{"compound": "TiC", "space_group": "Fm-3m", "system": "interstitial Mn (Mn_i)", "method": "r²SCAN", "remark": "not checked against measurements", "solution energy (against bulk Mn) [eV]": 6.29}
{"compound": "amorphous In-Ga-Zn oxide (In:Ga:Zn = 10:1:1)", "system": "O atom (neighbours Zn at 1.94 Å (which has 4 O), Ga at 1.99 Å (5 O), In at 2.19 Å (6 O), In at 2.37 Å (6 O); 1.52 Å from the defect) at an O vacancy (charge +2; the missing O was bonded to 3 In and 1 Zn; nearest metals Zn at 2.1 Å, In at 2.2 Å, In at 2.3 Å, In at 2.3 Å and Ga at 3.4 Å)", "method": "LAK on r²SCAN geometries", "remark": "such values missed their lab check; a learned potential made the glass", "quadrupole coupling C_Q of ¹⁷O [MHz]": -2.02, "field-gradient asymmetry η": 0.77}
{"compound": "N2* cracking to 2 atomic N* on an IrAl(110) slab with an Al/Ir mixed termination", "method": "r²SCAN+rVV10//rev-vdW-DF2", "remark": "not checked against measurements", "reaction energy (each species adsorbed separately) [eV]": 0.63}
{"compound": "Sb substituting for Ga in free-standing monolayer GaTe", "method": "dielectric-dependent range-separated hybrid r²SCAN", "remark": "a charge is only barely stable; such values missed their lab check", "transition level above valence band (-1/-2) [eV]": 2.78, "transition level below conduction band (-1/-2) [eV]": 0.06, "transition level relative to the vacuum level (-1/-2) [eV]": -3.31}
{"compound": "(21-31) twin boundary in TaN with the WC structure", "method": "r²SCAN", "remark": "not checked against measurements", "work of separation [J/m²]": 3.83}
{"compound": "Zn_Sn in a puckered SnSe single layer without substrate", "method": "HSE", "most stable charge with Fermi level in mid gap [e]": 0.00, "only stable charge [e]": 0.00}
{"compound": "4H-SiC", "system": "substitutional Ge impurity at the C site (GeC), polytype 4H, C h-site, defect charge +2, spin 2S = 2", "method": "HSE", "remark": "its small supercell probably lowers the symmetry; rough, as its electronic state depends on the k-points; the force constants are rough", "stretching force constant between Ge and Si (the nearest Si) [eV/Å²]": 16.1, "stretching force constant between Ge and Si (the 2nd nearest Si) [eV/Å²]": 9.8, "stretching force constant between Ge and Si (the 3rd nearest Si) [eV/Å²]": 11.5, "stretching force constant between Ge and Si (the 4th nearest Si) [eV/Å²]": 9.5}
{"compound": "Cd–Sb pair (neutral atoms, isolated)", "system": "state: lowest found, energy reference: free atoms", "method": "scalar-relativistic ωB97M-V", "remark": "not checked against measurements", "interaction energy (0.8 Å apart) [eV]": 690.9, "interaction energy (0.9 Å apart) [eV]": 440.3, "interaction energy (1 Å apart) [eV]": 284.4, "interaction energy (1.1 Å apart) [eV]": 182.9, "interaction energy (1.2 Å apart) [eV]": 117.7, "interaction energy (1.3 Å apart) [eV]": 76.29}
{"compound": "bare TiN(100)", "system": "TiCl4 adsorbed on a full inhibitor layer of bis(dimethylamino)dimethylsilane (bound by SiMe2(NMe2)2 → SiC4H12N* + C2H6N*; 1.1 per nm²), 1.78 nm² cell", "method": "rev-vdW-DF2//r²SCAN+rVV10", "remark": "not checked against measurements", "molecular adsorption energy (negative if bound) [eV]": -2.52}
{"compound": "breaking of the Sc-N bond in a cluster model of ScN, Sc(OH)2(H2O)-NHSc(OH)2(H2O), on reaction with HF2⁻ in the aqueous phase", "system": "with 3 extra explicit water molecules and 1 M etchant, route where the new group first attaches to the metal", "method": "ωB97M-V/SMD//B3LYP-D4", "remark": "this method missed its lab check; the change with temperature is unreliable; the metal has fewer neighbors than in many solids, so may react far more easily than its film; the metal may hold too few waters; ωB97M-V's barriers on metals are below measured ones; forms with a further bridge, which can be much lower, were left out", "Gibbs energy barrier at 80 °C (largest rise from the reactants or any minimum reached first) [kJ/mol]": 52.1, "log10 of the Eyring rate per bond in s⁻¹ (80 °C, 1 mol/L of etchant)": 5.2}
{"compound": "beta-Ga2O3", "system": "interstitial N (N_i), μ_tot(q = +3) = 0 μB, μ_tot(q = +2) = 1 μB, q = +3 in a metastable atomic configuration", "method": "HISS", "remark": "the same atoms are lower as another defect; this method missed its lab check", "transition level above valence band (+3/+2) [eV]": 1.69, "transition level below conduction band (+3/+2) [eV]": 3.70}
{"compound": "the gas-phase dissociation SOF2⁺ → SOF⁺ + F", "method": "ωB97M-V//ωB97X-D3(BJ)", "remark": "not checked against measurements", "dissociation energy at 0 K [eV]": 1.59}
{"compound": "ordered inverse spinel Zn2SnO4", "space_group": "P4122", "system": "substitutional La impurity at the Zn site (LaZn), Wyckoff position 4c, coordinated by 4 O at an average distance of 1.99 Å", "method": "HSE", "remark": "a further charge may be stable; this method missed its lab check", "highest stable charge [e]": 1, "lowest stable charge [e]": 0.00}
{"compound": "N dangling bond (back-bonded to two Si atoms) with added H near the Si2N2O/Si(001) interface", "system": "0.4 Å into the a-Si2N2O from interface 1", "method": "HSE", "remark": "one site in one model; the defect moves or rebonds away from this site; a lower structure may be missing; not checked against measurements", "binding energy (positive if bound) relative to interstitial H 4.5 Å into the amorphous Si2N2O (Fermi level at the CBM of Si) [eV]": 0.58}
{"compound": "Bi impurity at the Σ5 (310)[001] symmetric tilt grain boundary in face-centered cubic Cu", "system": "0.81 nm² per solute atom", "method": "r²SCAN", "remark": "not checked against measurements", "free-surface segregation energy from a substitutional site in bulk Cu (negative if bound) (solute at its most stable site on either fracture surface) [eV]": -3.27}
{"compound": "adlayer of acac on Al-terminated θ-CuAl2(001)", "system": "1.46 nm² cell, acac: acetylacetonate", "method": "rev-vdW-DF2", "remark": "the surface itself rearranges", "work function (4.1 per nm²) [eV]": 2.64}
{"compound": "Si(001)-2×1 with adsorbed H on all spectator sites", "system": "band of the bend of SiH bonded to Ge and two Si (2 modes per cell) at the reacting site after the step SiH4(g) → SiH3* + H* (at the two atoms of one dimer (bare Si and bare Ge)), cell area 2.4 nm²", "method": "rev-vdW-DF2", "remark": "not checked against measurements; the product may have lower forms", "infrared intensity (per cell, field normal to the surface) [km/mol]": 0.5}
{"compound": "α-cristobalite SiO2(101) surface with 4.9 single silanol groups per nm²", "system": "O atom (bonded to O and Si of the surface) of adsorbed atomic O, coverage 0.61 × 10¹⁴ cm⁻²", "method": "PBEsol ΔSCF on r²SCAN+rVV10 geometries", "remark": "its lab check passed, but had no case like this; at best metastable, as a reacted form is lower; a bond of the surface opens; less sure, as electrons probably drifted into a level that the hole pulls down", "core-level O 1s binding energy (from the vacuum level of the adsorbate-free surface, calibrated to one measured line) [eV]": 538.86, "core-level O 1s binding-energy shift (relative to the substrate's own line) [eV]": 0.92}
{"compound": "pre-reaction complex of the gas-phase insertion AlH(CH3)2 + SiH2 → AlH(SiH2CH3)(CH3)", "system": "multiplicity: singlet", "method": "PBE0-D3(BJ)//ωB97X-D3(BJ)", "remark": "not checked against measurements", "enthalpy at 298 K relative to the separated reactants [kJ/mol]": -199.9}
{"compound": "a free-standing (111) film of 5 cation layers cut from monoclinic (P21/c) ZrO2", "system": "with 3 H2O taken up on each face per 49 Å² cell", "method": "PBEsol on r²SCAN+rVV10 geometries", "remark": "not checked against measurements", "energy relative to the bulk monoclinic (P21/c) phase and free H2O at 0 K [meV per cation]": -6.3}
{"compound": "alpha-Al2O3", "space_group": "R-3c", "system": "C on O's site next to C on O's site, charge -2, C1 symmetry, local vibrational mode: the highest of 2 found about its light atoms, shared by the defect's C and C", "method": "r²SCAN", "remark": "its lab check passed, but had no case like this", "harmonic wavenumber [cm-1]": 1005, "harmonic wavenumber (¹³C in place of ¹²C at both of the defect's C) [cm-1]": 975}
{"compound": "dissociative (e,2e) ionization of gas-phase VCl3(SH) to SH⁺ and neutral VCl3", "method": "ωB97M-V//ωB97X-D3(BJ)", "remark": "not checked against measurements; unsure, as CCSD(T) disagrees", "thermochemical threshold energy at 0 K [eV]": 12.41}
{"compound": "bare W(110) slab", "system": "trichloro(cyclopentadienyl)hafnium adsorbed on a full inhibitor layer of aniline (bound by aniline → C6H6N* + ½ H2; 2.0 per nm²), less one molecule per cell,, 1.48 nm² supercell", "method": "r²SCAN+rVV10", "shortest distance from the molecule's Cl to the surface's W [Å]": 2.52, "shortest distance from the molecule's Hf to the surface's W [Å]": 2.79, "height of the precursor's Hf above the undisturbed layer's top heavy atom [Å]": 0.1, "net Bader charge of the adsorbed molecule [e]": -0.83}
{"compound": "freestanding AlN thin film with (0001) orientation and 2 cation layers derived from the wurtzite structure (P63mc)", "system": "2×2 surface unit cell, area 33 Å², 3 F⁻ added to the positively charged face and an equal number of H⁺ to the negatively charged face", "method": "HSE06 on r²SCAN+rVV10 geometries", "remark": "not checked against measurements; sensitive to the arrangement of H; the k-mesh can miss a band edge", "electron affinity (from the bulk band edge, polarization's positive face) [eV]": 4.32, "electron affinity (from the bulk band edge, polarization's negative face) [eV]": -0.25}